Simulation summary

Cr2Hf2C3 [C2/m], (001) surface, 4.8 Å film
functional: HSE06
remark: doubtful
vacuum work function: 3.92 eV

(10-10)-oriented trigonal intermetallic Ba2Pt4InSn surface [P-3m1], d_slab = 4.0 Å
functional: PBEsol
vacuum work function: 2.58 eV